{"formula": "AuCu3-type YPd₃", "xc": "LDA", "DOS within ~0.2 eV of EF [states/eV per atom]": 0.552, "Fermi velocity averaged over the Fermi surface [10⁵ m/s]": 4.171}
{"formula": "YCo₂BGe", "case": "film with its surfaces parallel to the (100) planes, about 7 Å thick, orientation given in the ordered crystal's axes, with copper in place of the outermost cobalt", "xc": "HSE06", "DOS within ~0.2 eV of EF [states/eV per atom]": 0.328}